Calculated properties

We ran ωB97M-V//PBE0-D3(BJ) on the gas-phase reaction Ru(EtCp)Et(CO)2 → Ru(EtCp)Et(CO) + CO (remark: this method missed its lab check) and found that its bond dissociation enthalpy at 298 K is 132.1 kJ/mol, its Gibbs energy of reaction at 298 K and 1 bar is 88 kJ/mol, its Gibbs energy of reaction at 500 K and 1 bar is 56 kJ/mol and its Gibbs energy of reaction at 700 K and 1 bar is 24 kJ/mol.
When the gas-phase reaction AsMe2(iPr) → AsMe2 + iPr is calculated with PBE0-D3(BJ), the bond dissociation enthalpy at 298 K is 239.9 kJ/mol and the reaction entropy at 298 K and 1 bar is 197 J/(mol K).